Calculated properties

* ordered Sn₀.₇₅Ge₀.₂₅Se (#6), under uniaxial strain of -2.25% in the [010] direction: r2SCAN+rVV10 strain energy 2.170 meV/atom, σ_uniaxial (tensile > 0) -1.174 GPa